Calculated properties

Compound & Case & Theory & Remark & Transition level above valence band of GaN (0/-1) [eV] \\
\hline
Fe_Ga defect near the interface of Si3N4 with the polar faces of GaN & at a depth of 3.2 Å in GaN, measured from interface 1 between its Ga face (0001) and Si3N4 & DFT (r2SCAN) & one site in one model & 2.22 \\